Computed values

Formula & System & Method & Remark & Quadrupole coupling C_Q of ⁶⁷Zn [MHz] \\
\hline
low-density a-InGaZnO4 model with ρ = 5.53 g·cm⁻³ & Zn atom (bonded to 4 O; 2.78 Å from the defect) at an O vacancy (charge +2; the missing O was bonded to 1 In and 3 Zn; nearest metals Zn at 2.1 Å, In at 2.2 Å, Zn at 2.7 Å, Zn at 2.8 Å and Ga at 3.3 Å) & LAK on r2SCAN geometries & such values missed their lab check; a learned potential made the glass & 18.4 \\